Computed values

* β-Si<sub>3</sub>N<sub>4</sub>(0001) surface terminated with 6.0 NH<sub>2</sub> and 6.0 NH per nm², band of the bend of NH bonded to two Si (the lower in wavenumber of 2 such; 3 modes per cell) at the reacting site before the step N-H* + HfI4 → N-HfI3* + HI, cell area 1.5 nm²: rev-vdW-DF2 (remark: such values missed their lab check in r2SCAN+rVV10) intensity-weighted mean harmonic frequency 785 cm-1
* hydroxylated m-HfO<sub>2</sub>(001) surface at a bridging OH coverage of 7.6 nm⁻², band of the bend of OH bonded to two Hf (the 3rd highest in wavenumber of 3 such; 3 modes per cell) at the reacting site before the step O-H* + O-HfCl3* → (O)2HfCl2* + HCl (earlier: HfCl4 binds at O-H and loses Cl as HCl; one surface proton had also moved), cell area 1.1 nm²: rev-vdW-DF2 (remark: such values missed their lab check in r2SCAN+rVV10) intensity-weighted mean harmonic frequency 737 cm-1
* bare Ir(111), band of the antisymmetric C-H stretch of CH2 bonded to C and Zn (mixed with the antisymmetric C-H stretch of CH3 bonded to C; one mode per cell) at the reacting site before the step ZnEt* → Zn* + Et* (earlier: ZnEt2 dissociates at its bond to Et), 1.0 nm² cell: r2SCAN+rVV10 (remark: such values missed their lab check in r2SCAN+rVV10; noisy force constants) harmonic wavenumber 3078 cm-1, anharmonic wavenumber estimated from a Morse potential 2946 cm-1, ω<sub>harm</sub> (D in place of H) 2279 cm-1
* (110) face of zinc-blende ZnS covered with one H<sub>2</sub>S per outermost zinc atom, with one in three molecules dissociated into SH and H, band of the bend of SH bonded to Hf and Zn (the highest in wavenumber of 4 such; one mode per cell) at the reacting site after the step S-H* + HfCl4 → S-HfCl3* + HCl, cell area 1.2 nm²: PBEsol (remark: the product may have lower forms) harmonic wavenumber 614 cm-1